the gas-phase protolysis Al(CH3CH(CH3)O)(CH3)2 + CH3CH2OH → Al(CH3CH(CH3)O)(CH3CH2O)(CH3) + CH4 by ωB97X-D3(BJ) → Al-O bond length in the first product (bond formed by the reaction) 1.69 Å, Mayer bond order between the newly bonded Al and O atoms in the first product 1.16, Hirshfeld charge q(Al) in the first product 0.64 e, interatomic distance R(H-C) of the newly created bond in the second product 1.10 Å, Mayer bond order between the newly bonded H and C atoms in the second product 1.00